Computed values

| formula | space group | functional | cell length a [Å] | c lattice constant [Å] | ρ_calc [g/cm3] | avg. NN distance rNN [Å] |
|---|---|---|---|---|---|---|
| Ta2Ni4Al3Ge3 | I4/mmm | r²SCAN | 4.025 | 19.82 | 9.261 | 2.545 |